Calculated properties

vdW-DF2 run on Ba6Sn2PbGe3 (barium tin lead germanide) in C2 (remark: doubtful: it includes the strain energy of another functional's geometry) finished: ΔH_mix relative to Ba2SnGe (Amm2) and Ba2PbGe (Amm2) = -0.055 meV/atom